First-principles data

| crystal | case | theory | remark | result |
|---|---|---|---|---|
| F_O in amorphous In-Ga-Zn-O (In:Ga:Zn = 2:1:3) | O site, d(O–Zn) = 1.88, 1.92 Å and d(O–In) = 2.04 Å in the pristine structure, EF = E_CBM, chemical potentials from ½F2 and ½O2 | DFT-r2SCAN | a learned potential made the glass; not checked against measurements; one site in one model; in a larger cell the conduction band may take its electrons | formation energy (charge -1) 0.51 eV |
| gaseous V(CF3)Cl3 | name: trichloro(trifluoromethyl)vanadium | binary-encounter-Bethe (BEB) theory on Hartree-Fock orbitals with an ωB97M-V threshold | not checked against measurements; Hartree-Fock's electronic state may differ from DFT's | total electron-impact ionization cross section at 70 eV 14.7 Å²; total electron-impact ionization cross section at 100 eV 14.9 Å²; total electron-impact ionization cross section at 200 eV 12.6 Å²; total electron-impact ionization cross section at 500 eV 7.86 Å²; total electron-impact ionization cross section at 1000 eV 4.88 Å² |